crystal; space group; case; functional; remark; result
Nd2Ta2O7Cl2(010) surface; C2/m; outermost layer Nd2Ta2O7Cl2, subsurface Nd2Ta2O7Cl2; DFT-r2SCAN; 4f levels left out; "position of filled surface states above the valence band edge 0.29 eV; onset of empty surface states below the bulk CB edge 0.35 eV; half the trace of the surface stress tensor (tensile positive) 1.5 N/m"
hexagonal LaBr3(11-20) surface; P6_3/m; outermost layer Br, subsurface Br; r²SCAN+rVV10; -; "position of filled surface states above the valence band edge 0.13 eV; half the trace of the surface stress tensor (tensile positive) 0.6 N/m"
Ba4Mn3O10(001) surface; Cmce; outermost layer half a layer of O, subsurface BaMnO2, Ba, 2 O, Mn, 2 O, Ba, BaMnO2, 2 O and Mn; r²SCAN+U; -; "position of filled surface states above the valence band edge 0.66 eV; onset of empty surface states below the bulk CB edge 0.20 eV; half the trace of the surface stress tensor (tensile positive) 0.2 N/m"
luzonite-type In0.75Ga0.25As(210) surface; P-43m; outermost layer half a layer of InGa, subsurface As; r²SCAN+rVV10; -; "position of filled surface states above the valence band edge 0.38 eV; half the trace of the surface stress tensor (tensile positive) 1.1 N/m"
MgHg2S3(110) surface; Imm2; outermost layer half a layer of Mg, subsurface S; r²SCAN+rVV10; -; "position of filled surface states above the valence band edge 0.27 eV; half the trace of the surface stress tensor (tensile positive) -0.1 N/m"
trirutile Cr2WO6(110) surface; -; outermost layer O (out of 3 O), subsurface 2 O (out of 3 O) and Cr4W2O6; r²SCAN+U; -; "position of filled surface states above the valence band edge 0.27 eV; half the trace of the surface stress tensor (tensile positive) 0.6 N/m"
Ca(H2PO4)2·H2O; P-1; (010) surface, ending in H over half a plane of O, H, O, H and O; r²SCAN+rVV10; -; "position of filled surface states above the valence band edge 0.25 eV; half the trace of the surface stress tensor (tensile positive) 0.3 N/m"
marcasite-type RuAs2; Pnnm; (010) surface, ending in As over Ru; DFT-r2SCAN; -; "position of filled surface states above the valence band edge 0.33 eV; half the trace of the surface stress tensor (tensile positive) 0.7 N/m"
Ba2VO4(001) surface; P2_1/c; outermost layer Ba, subsurface O; r²SCAN+U; The ionisation energy lies outside the usual range, so it may be wrong; "position of filled surface states above the valence band edge 0.10 eV; half the trace of the surface stress tensor (tensile positive) 0.6 N/m"
In2(CN2)3(11-20) surface; R-3c; outermost layer CN4, subsurface 2 C; DFT-r2SCAN; -; "position of filled surface states above the valence band edge 1.00 eV; half the trace of the surface stress tensor (tensile positive) 1.0 N/m"
Y3GaS6(110) surface; Cmc2_1; outermost layer S, subsurface Y, S and S; DFT-r2SCAN; -; "position of filled surface states above the valence band edge 0.88 eV; half the trace of the surface stress tensor (tensile positive) 0.4 N/m"
Mg2Cd3TeS4(100) surface; I-4m2; outermost layer Mg2Cd3TeS4, subsurface Mg2Cd3TeS4; r²SCAN+rVV10; -; "position of filled surface states above the valence band edge 0.12 eV; half the trace of the surface stress tensor (tensile positive) 0.1 N/m"
CaZnSbF; P4/nmm; (101) surface, ending in Ca over ZnF; DFT-r2SCAN; -; "position of filled surface states above the valence band edge 0.29 eV; half the trace of the surface stress tensor (tensile positive) 0.0 N/m"
defect chalcopyrite HgAl2Te4(100) surface; -; outermost layer Te, subsurface half a layer of Te and HgAl2; r²SCAN+rVV10; -; "position of filled surface states above the valence band edge 0.39 eV; half the trace of the surface stress tensor (tensile positive) 0.0 N/m"
double perovskite Ca2MgWO6(001) surface; -; outermost layer half a layer of Ca2O2, subsurface 2 O; DFT-r2SCAN; -; "position of filled surface states above the valence band edge 0.31 eV; half the trace of the surface stress tensor (tensile positive) 0.7 N/m"
Na3GaF6(10-1) surface; P2_1/c; outermost layer F, subsurface F, F and Na; DFT-r2SCAN; -; "position of filled surface states above the valence band edge 1.82 eV; onset of empty surface states below the bulk CB edge 0.21 eV; half the trace of the surface stress tensor (tensile positive) 0.9 N/m"
La2HfO5; Pnma; (210) surface, ending in 3 O over 2 O; DFT-r2SCAN; -; "position of filled surface states above the valence band edge 0.20 eV; onset of empty surface states below the bulk CB edge 0.19 eV; half the trace of the surface stress tensor (tensile positive) 1.5 N/m"
Ti2Pt2AlSb(101) surface; I-42d; outermost layer half a layer of Pt, subsurface TiSb; DFT-r2SCAN; -; "position of filled surface states above the valence band edge 0.33 eV; onset of empty surface states below the bulk CB edge 0.51 eV; half the trace of the surface stress tensor (tensile positive) 1.9 N/m"
MgAl4O7(001) surface; C2/c; outermost layer O, subsurface 2 O; DFT-r2SCAN; -; "position of filled surface states above the valence band edge 1.32 eV; half the trace of the surface stress tensor (tensile positive) 2.2 N/m"
LiGaO2; Pna21; (110) surface, ending in LiO over Li; DFT-r2SCAN; -; "position of filled surface states above the valence band edge 1.78 eV; onset of empty surface states below the bulk CB edge 0.25 eV; half the trace of the surface stress tensor (tensile positive) -0.5 N/m"
NZP-type BaTi4(PO4)6(10-11) surface; -; outermost layer O, subsurface O, PO2 and Ti; DFT-r2SCAN; -; "position of filled surface states above the valence band edge 1.76 eV; half the trace of the surface stress tensor (tensile positive) 0.1 N/m"
double perovskite NaCa2IO6(001) surface; -; outermost layer Ca, subsurface O; DFT-r2SCAN; -; "position of filled surface states above the valence band edge 0.27 eV; onset of empty surface states below the bulk CB edge 0.25 eV; half the trace of the surface stress tensor (tensile positive) 0.1 N/m"
monoclinic HfO2; P21/c; (001) surface, ending in O over O and Hf; DFT-r2SCAN; -; "position of filled surface states above the valence band edge 0.32 eV; half the trace of the surface stress tensor (tensile positive) 3.2 N/m"
MoO3(11-20) surface; R3c; outermost layer half a layer of O, subsurface half a layer of O and O; DFT-r2SCAN; -; "position of filled surface states above the valence band edge 0.50 eV; half the trace of the surface stress tensor (tensile positive) 0.3 N/m"
Ba3Hf2S7(100) surface; I4/mmm; outermost layer Ba3Hf2S7, subsurface Ba3Hf2S7; r²SCAN+rVV10; -; "position of filled surface states above the valence band edge 0.55 eV; half the trace of the surface stress tensor (tensile positive) 0.8 N/m"
(NH4)2VOF4(100) surface; Pna2_1; outermost layer half a layer of H, subsurface NH2 (out of NH2V), O, 2 F (out of HF2), H (out of HF2), V (out of NH2V), H, H, half a layer of H and H; r²SCAN+U+rVV10; -; "position of filled surface states above the valence band edge 0.43 eV; half the trace of the surface stress tensor (tensile positive) 0.1 N/m"
Ta2O5(100) surface; Pmmn; outermost layer Ta2O5, subsurface Ta2O5; DFT-r2SCAN; -; "position of filled surface states above the valence band edge 0.40 eV; half the trace of the surface stress tensor (tensile positive) 3.7 N/m"
4H-SrMnO3(10-12) surface; P6_3/mmc; outermost layer half a layer of O, subsurface Mn; r²SCAN+U; -; "position of filled surface states above the valence band edge 0.25 eV; onset of empty surface states below the bulk CB edge 0.45 eV; half the trace of the surface stress tensor (tensile positive) 0.8 N/m"
Sr4Bi2O(001) surface; I4/mmm; outermost layer Sr, subsurface Bi; r²SCAN+rVV10; -; "position of filled surface states above the valence band edge 0.35 eV; half the trace of the surface stress tensor (tensile positive) 0.6 N/m"
Ti2O3; Immm; (103) surface, ending in TiO over O; r²SCAN+U; -; "position of filled surface states above the valence band edge 0.14 eV; half the trace of the surface stress tensor (tensile positive) 2.3 N/m"
CsSO3F; P21/c; (001) surface, ending in OF over 2 O; DFT-r2SCAN; -; "position of filled surface states above the valence band edge 0.11 eV; half the trace of the surface stress tensor (tensile positive) 0.1 N/m"
Ba3Ta2O8(01-12) surface; R-3m; outermost layer O, subsurface Ba; DFT-r2SCAN; -; "position of filled surface states above the valence band edge 0.25 eV; onset of empty surface states below the bulk CB edge 0.41 eV; half the trace of the surface stress tensor (tensile positive) 1.0 N/m"